Calculated properties

Task: estimate the transition-state theory on HSE06-D3(BJ)//r2SCAN+rVV10 result for the reaction O-H* + Zr(NMe2)4 → O-Zr(NMe2)3* + HNMe2 (Zr(NMe2)4 = tetrakis(dimethylamido)zirconium) on methylated amorphous SiO2 with 2.8 Si-CH3/nm² and 1.4 OH/nm² (model of SiOCH) (1.45 nm² periodic slab, gas held at 10 Pa) (remark: r2SCAN+rVV10 missed its lab check on sticking probabilities; an upper limit; no saddle was found; one patch of a glass that a learned potential made; the slab may have a lower form).
Answer: log10 of the net turnover frequency in s⁻¹ at 150 °C, neglecting competing reactions 4.2, log10 of the net turnover frequency in s⁻¹ at 250 °C, neglecting competing reactions 4.1, log10 of the net turnover frequency in s⁻¹ at 350 °C, neglecting competing reactions 4.1 and log10 of the net turnover frequency in s⁻¹ at 450 °C, neglecting competing reactions 4.1

Q: What does harmonic transition-state theory on rev-vdW-DF2 give for the breakup of surface-bound SiF4 into surface-bound SiF3 and F fragments on (021)-oriented, Si-terminated C49 TiSi2 (crystal axes chosen so that a < c < b) (remark: this method missed its lab check on barriers; DFT didn't follow the whole path)?
A: The log10 of the forward rate constant in s⁻¹ at 200 °C is 7.0, the log10 of the forward rate constant in s⁻¹ at 300 °C is 7.7, the log10 of the forward rate constant in s⁻¹ at 400 °C is 8.3, the common logarithm of the rate constant of the back reaction in s⁻¹ per site, at 300 °C and unit coverages is 4.3 and the log10 of the reaction probability per gas-surface collision at 300 °C is -5.7.

Task: estimate the RPBE ΔSCF on r2SCAN+rVV10 geometries result for a Cl atom (bonded to Si of the surface; one of 2 alike) of reacted SnCl4 (split into Cl2Sn (on Ni and Si) and 2 × Cl (on Si)) on clean NiSi(010) (Pnma setting, b the shortest axis) (surface coverage 0.89 nm⁻²) (remark: not checked against measurements; the thin slab distorts; the surface is metastable, as it has a lower form; other products may be lower).
Answer: Cl 2p3/2 binding energy plus the adsorbate-free surface's work function minus the 2p3/2 binding energy of Cl bonded to Sn in gaseous SnCl4 -2.88 eV

Task: estimate the r2SCAN result for an interstitial H2 molecule in amorphous In-Ga-Zn oxide (In:Ga:Zn = 1:1:4) (remark: a learned potential made the glass; not checked against measurements).
Answer: std. dev. among sites neighboring voids of the lowest single-hop activation barrier from H2 to one metal-coordinated H plus a hydroxyl (charge 0) 0.16 eV and site-to-site standard deviation of the lowest activation energy for a single H2 hop (sites beside voids, charge 0) 0.23 eV

Q: What does r2SCAN give for a Zn atom (bonded to 4 O; 2.61 Å from the defect) at interstitial H (charge +1; as a hydroxyl; nearest metals Zn at 2.6 Å, Zn at 2.6 Å, Zn at 2.7 Å, In at 2.9 Å and Ga at 3.1 Å) in a-InGaZnO4 obtained at a quenching rate of 270 K ps⁻¹ (remark: not checked against measurements; a learned potential made the glass; without the cell's charged background, about 0.2 eV higher per unit of positive charge; with the core hole its sign may differ)?
A: The Zn 1s XPS binding energy shift (initial-state approximation) referenced to the mean of all Zn sites in the defect-free film is 0.10 eV and the Zn 1s binding energy shift in the initial-state approximation, relative to the same atom without the defect is 0.29 eV.

Task: estimate the HISS + one-dimensional multiphonon theory with HSE06 coupling result for Hf_Al in alpha-Al2O3 (space group R-3c, rhombohedral) (total spin moment of 1 μB in the 0 charge state and 0 μB in the -1 charge state) (remark: a lower electronic state was found; one vibration describes it poorly; such values missed their lab check badly, and real capture can be far faster).
Answer: direct multiphonon-emission cross section for conduction-band electron capture at 300 K, q = 0 2.9e-19 cm²

Q: What does r2SCAN + SOC give for α-ZrSi (r2SCAN-optimized geometry with lattice parameters b < c < a)?
A: The average Fermi velocity is 5.07 ×10⁵ m/s.

Task: estimate the r2SCAN result for interstitially incorporated La in amorphous Ti37Al27C36 (initially placed in the largest voids and relaxed, averaged over sites) (remark: a learned potential made the glass).
Answer: magnetic moment of La at its equilibrium site 0.0 μB and separation of the lanthanum atom from its closest neighbor in the relaxed state 2.64 angstrom

Task: estimate the HISS result for W substituting for Ga, with H added, near the a-SiO2/a-InGaZnO4 interface (2.7 Å from interface 1 on the amorphous InGaZnO4 side) (remark: one site in one model; includes a wider rearrangement of the stack; an unsure charge correction; the passivant doesn't stay bonded at the defect; its depth differs with its charge; not checked against measurements).
Answer: DFT reaction energy of passivation against H2 molecules, EF at mid-gap in amorphous InGaZnO4 (negative values exothermic) -2.02 eV

Task: estimate the transition-state theory on rev-vdW-DF2//r2SCAN+rVV10 result for the reaction Ru(tmm)(CO)3 → Ru(tmm)(CO)2* + CO* (Ru(tmm)(CO)3 = tricarbonyl(trimethylenemethane)ruthenium) at a full inhibitor layer of butylphosphonic acid (bound by BuPO3H2 → PC4H10O3* + ½ H2; 5.7 per nm²), less one molecule per cell, on clean Ru(0001) surface (1.57 nm² periodic slab, gas held at 10 Pa) (remark: not checked against measurements; from a constrained structure, not a true saddle; the final products' energy is unknown; the inhibitors move aside, over an unknown barrier; the reference layer relaxed to a lower form; with estimated vibrations).
Answer: log10 of the net turnover frequency in s⁻¹ at 150 °C, neglecting competing reactions -40.5, log10 of the net turnover frequency in s⁻¹ at 250 °C, neglecting competing reactions -33.0 and log10 of the net turnover frequency in s⁻¹ at 350 °C, neglecting competing reactions -27.8

Task: estimate the r2SCAN result for Os on Hf's site in monoclinic HfO2 (space group P21/c) (in its lowest form at each charge) (remark: not checked against measurements).
Answer: relaxation volume of the defect with charge -1, electron chemical potential at the VBM 1.8 Å³ and relaxation volume in charge state -1 with the Fermi level at the conduction band minimum 0.9 Å³

Task: estimate the r2SCAN+rVV10 result for Be and Si co-doped wurtzite GaN (25% and 25% of cation sites, respectively) (fully relaxed, single Ga24Be12Si12N48 SQS).
Answer: volume/cation 19.66 Å³, ratio of the c to the a lattice parameter 1.626 and mean internal coordinate u 0.3763

Q: What does LAK on r2SCAN geometries give for an In atom (bonded to 5 O; 3.62 Å from the defect) at interstitial H (charge +1; as a hydroxyl; nearest metals Zn at 2.3 Å, Ga at 2.4 Å, Ga at 2.7 Å, Zn at 2.9 Å and Zn at 3.1 Å) in a-In–Ga–Zn–O with cation ratio In:Ga:Zn = 1:1:2 (remark: such values missed their lab check, which had only other elements; a learned potential made the glass; includes a lasting rearrangement of the glass; the sign means little, as η is near 1)?
A: The C_Q (e²qQ/h) of ¹¹⁵In is 268 MHz.

Task: estimate the HSE06 on r2SCAN+rVV10 geometries result for AlN:Lu (8.33 cat%), layered hexagonal structure with the layers fixed flat (fully relaxed, single Al44Lu4N48 SQS) (remark: this method missed its lab check).
Answer: computed band gap (counting any defect levels) 4.22 eV

Task: estimate the r2SCAN+rVV10 result for Zn and Zr co-doped wurtzite AlN (16.7% and 16.7% of cation sites, respectively) (fully relaxed, single Al32Zn8Zr8N48 SQS) (remark: this method missed its lab check).
Answer: electromechanical coupling coefficient k_t² 11.8 %

Q: What does r2SCAN+rVV10//rev-vdW-DF2 give for the dissociation of adsorbed AlH(CH3)2I into adsorbed AlH(CH3)I and CH3 on the Al-terminated Al3Ti(110) surface (remark: this method puts whole depositions too far uphill; a bond is so stretched that an adsorbate may be little more than its pieces)?
A: The reaction energy with each species adsorbed separately is -0.02 eV.

Q: What does ωB97M-V//ωB97X-D3(BJ) give for the gas-phase fragmentation reaction [RhH(PF3)3]⁺ → [PF3]⁺ + RhH(PF3)2 (remark: not checked against measurements)?
A: The energy change on dissociation at 0 K is 4.74 eV.

Task: estimate the transition-state theory on r2SCAN+rVV10 result for the reaction Si-O + H2O → Si-OH + H-O of one molecule with one Si-O bond in Y2Si2O7 in non-crystalline form (for one 1.57 Å Si–O bond chosen for a low-energy transition state, attacked Si bonded to 4 O, leaving O bonded to 1 Si and 1 Y with a bond angle of 139°) (remark: not checked against measurements; a learned potential made the glass; other bonds change too; the search is unsure in glasses with a metal; the highest of 2 saddles; includes the molecule's move from another atom, where it may react more easily; rough, as the saddle's unstable mode wasn't resolved; the attacked bond doesn't fully break; a higher saddle may lie on the way; no tunnelling or back reaction).
Answer: log10 of the rate constant in s⁻¹ from the pre-reaction complex at 400 °C 4.8 and log10 of the rate constant in s⁻¹ from the pre-reaction complex at 900 °C 8.2

Q: What does ωB97M-V//r2SCAN+rVV10 give for atomic O adsorbed on hydroxylated wurtzite ZnO(0001), with 5.6 bridging OH per nm² (coverage 0.92 per nm²) (remark: not checked against measurements; the slab has an unscreened polarization field; a bond of the surface opens)?
A: The adsorption energy (negative if bound) is -2.22 eV and the adsorption energy E_ads, with ½ E(O2) as the adsorbate reference is 0.46 eV.

Q: What does optB88-vdW//r2SCAN+rVV10 give for HfCl4 adsorbed on a full inhibitor layer of butylphosphonic acid (bound by BuPO3H2 + OH* → PC4H10O3* + H2O; 5.6 per nm²) on Cu native-oxide surrogate, Cu2O(100) with 5.6 bridging OH per square nanometer (A = 1.43 nm² per cell) (remark: not checked against measurements)?
A: The molecular E_ads, negative for exothermic adsorption is -0.42 eV.

Q: What does r2SCAN give for an extra W atom in amorphous Ti35Al15N50 (relaxed from the largest voids, mean over sites) (remark: a learned potential made the glass)?
A: The Bader charge of W at the saddle point of the lowest-barrier hop is 0.62 e, the W Bader volume in the transition state for the lowest-barrier migration hop is 19.0 Å³, the μ(W) at the saddle point, lowest-barrier hop is 0.3 μB and the minimum W–neighbour separation at the saddle point of the most facile hop is 1.99 angstrom.

Q: What does TASK give for O interstitial near the amorphous HfO2/amorphous In3GaZn2O8 interface (1.8 Å into the amorphous In3GaZn2O8 from interface 1, bonded to 1 Hf + 1 In + 1 O at charge +2, bonded to 2 Hf + 1 Zn at charge -2) (remark: one site in one model; its depth differs with its charge; the same calculation in HSE06 missed its lab check)?
A: The disproportionation energy U_eff for 2 D^q → D^(q+1) + D^(q−1), q = +1 is 1.11 eV, the disproportionation energy U_eff for 2 D^q → D^(q+1) + D^(q−1), q = 0 is 1.10 eV and the disproportionation energy U_eff for 2 D^q → D^(q+1) + D^(q−1), q = -1 is -0.19 eV.

Task: estimate the r2SCAN result for a free-standing 1.14 nm thick (001) film of TaP (space group I4_1md, tetragonal) (Ta-terminated upper face, dissimilar lower face, 8 atomic layers) (remark: magnetic here, unlike the bulk, perhaps spuriously; functionals differ widely on its moments).
Answer: highest atom-resolved magnetic moment 0.76 μB, lowest site magnetic moment (largest moment taken as positive) -0.04 μB and summed site magnetic moments Σm_i per 8-atom cell 0.81 μB

Task: estimate the r2SCAN+rVV10 result for Si(nPr)Cl3 adsorbed on bare W(110) (coverage 0.88 per nm², reacted: split into SiC3H7 (on W) and 3 × Cl (on W), 3 Si-Cl bonds opened) (remark: this method missed its lab check; other products may be lower).
Answer: reactive chemisorption energy, gas-phase reference (negative = exothermic) -5.73 eV

Q: What does LAK on r2SCAN geometries give for a Zn atom (bonded to 4 O; 3.02 Å from the defect) at interstitial H (charge -1; as a hydroxyl; nearest metals Ga at 2.4 Å, Ga at 2.5 Å, In at 2.6 Å, Zn at 3.0 Å and In at 3.1 Å) in amorphous In-Ga-Zn oxide (In:Ga:Zn = 5:1:3) (remark: such values missed their lab check; a learned potential made the glass; it may ionize in a larger cell; metals trap two of the electrons, and in HSE06 such forms are almost never as stable as charge +1; includes a lasting rearrangement of the glass)?
A: The ⁶⁷Zn quadrupole coupling constant (C_Q) is 34.5 MHz.

Q: What does r2SCAN give for Cr on Zr's site in monoclinic ZrO2 (space group P21/c) (net spin 2 μB at charge 0 and 3 μB at charge -1) (remark: the host also self-traps holes; such energies were too low in their lab check)?
A: The classical (Franck-Condon) emission energy for radiative hole capture at charge -1 is 0.29 eV and the vertical valence-band-to-defect transition energy, initial charge 0 is 2.32 eV.

Q: What does PBEsol + transition-state theory with r2SCAN vibrations give for the Al vacancy on Al/Cu-terminated C2/m CuAl(20-1) (top atoms shifted to the lowest form found in the cut's own cell, cell with β = 125°) (remark: the same calculation in r2SCAN missed its lab check on pure metals' adatoms; its lowest form is Cu vacancy plus Cu on Al's site; this form of the face wouldn't be stable in equilibrium)?
A: The log₁₀(D⊥ / cm² s⁻¹) of the defect at 300 °C, perpendicular to [0-10] is -10.2, the log10 of the surface mass-transport diffusivity δD (cm³/s) at 100 °C across [0-10], stoichiometric crystal is -26.2, the log10 of the surface mass-transport diffusivity δD (cm³/s) at 300 °C across [0-10], stoichiometric crystal is -19.8 and the log10 of the surface mass-transport diffusivity δD (cm³/s) at 400 °C across [0-10], stoichiometric crystal is -18.1.

Q: What does LAK on r2SCAN geometries give for an O atom (bonded to 3 Ga; 2.31 Å from the defect) at interstitial H (charge +1; as a hydroxyl; nearest metals In at 2.7 Å, Ga at 2.9 Å, In at 2.9 Å, Ga at 3.2 Å and Ga at 3.3 Å) in a-In–Ga–Zn–O with cation ratio In:Ga:Zn = 1:2:1 (remark: such values missed their lab check; a learned potential made the glass; includes a lasting rearrangement of the glass)?
A: The ¹⁷O C_Q is 4.95 MHz.

Q: What does PBEsol ΔSCF on r2SCAN+rVV10 geometries give for an O atom (in HO2; bonded to O, and to Ti of the surface) of reacted O2 (turned into HO2 (with H from the slab, on Ti)) on TiN(111), with a full layer of O in the places of the next N, and H on one O in three (coverage 1.08 per nm²) (remark: its lab check passed, but had no case like this; an idealized termination; other products may be lower)?
A: The Fermi-referenced O 1s XPS binding energy calibrated to a single measured peak is 531.76 eV.

Task: estimate the RPBE//r2SCAN+rVV10 result for the reaction Sn(acac)3* + F* + Hacac(g) → Sn(acac)4* + HF(g) at a top Sn atom (originally bonded to 6 F) on (001) facet of SnF4 (surface area of 1.65 nm² per cell) (remark: not checked against measurements; a state is an ion pair, not a neutral adsorbed molecule; a state may be metastable; crowded by its periodic images).
Answer: ΔE of ligand uptake 0.73 eV

Q: What does RPBE on rescaled r2SCAN geometries give for a free-standing 0.49 nm thick (11-20) film of MoP (space group P-6m2, hexagonal) (3 monolayers, 300 K, transport along [0001]) (remark: not checked against measurements)?
A: The ballistic conductance per width G/W at -0.2 eV relative to the Fermi level is 2.11 G₀/nm, the ballistic conductance per width G/W at -0.1 eV relative to the Fermi level is 1.49 G₀/nm, the ballistic conductance per width G/W at +0.1 eV relative to the Fermi level is 2.40 G₀/nm and the ballistic conductance per width G/W at +0.2 eV relative to the Fermi level is 2.59 G₀/nm.

Task: estimate the r2SCAN+rVV10 result for a substrate-free ultrathin film of anatase-type TiO2 (parent space group I41/amd, (112) orientation, 6 cation layers) (adsorbate-free) (remark: not checked against measurements).
Answer: surface stress σs parallel to the 5.34 Å side of the cell (+ tensile, − compressive) -1.44 N/m, surface stress f⊥ (perpendicular to the 5.34 Å cell edge, positive for tension) -0.06 N/m and magnitude of the surface shear stress along the 5.34 Å cell edge 0.00 N/m